First-principles data

crystal; symmetry; theory; atomic volume [Å³ per atom]
CdBeO2; P4/nmm; r²SCAN; 11.1